With LAK on r²SCAN geometries, we obtain for an O atom (bonded to 2 In and 1 Ga; 4.00 Å from the defect) at interstitial H (charge -1; as a hydroxyl; nearest metals Ga at 2.4 Å, Ga at 2.4 Å, Zn at 2.5 Å, In at 3.1 Å and In at 3.2 Å) in a-InGaZnO4 cooled at a rate of 3 × 10¹² K/s (remark: such values missed their lab check; a learned potential made the glass; metals trap two of the electrons, and in HSE06 such forms are almost never as stable as charge +1; includes a lasting rearrangement of the glass) an electric quadrupole coupling constant C_Q of the O-17 nucleus of 3.69 MHz. With LAK on r²SCAN geometries, we obtain for Fd-3m Ge_(1−x)Tl_x with x = 0.781% (3.4×10²⁰ substitutional Tl atoms per cm³) (periodic dopants in the neutral charge state, undoped r2SCAN lattice vectors, spin-orbit effects omitted, bottom of the conduction band taken at L) (remark: the same calculation in HSE06 missed its lab check) a band-filling shift of the absorption edge for as many holes in the rigid bands of the dopant-free host of 0.406 eV, a rigid-band optical mass of the undoped host at the same hole density of 0.279 m0 and an unscreened plasma frequency ħω_p (rigid-band model of the undoped host, same hole density) of 1.30 eV.